When AlSb (F-43m) at ambient pressure is measured, the smallest direct gap is 2.27 eV (300 K). Within PBE, cubic aluminium antimonide (F-43m) (at 0.5 GPa) is found to have a calculated smallest direct gap of 1.354 eV. Within HSE06@PBE, orthorhombic Sb2SiO5 (Cmc2_1) is found to have a calculated smallest direct gap of 3.788 eV.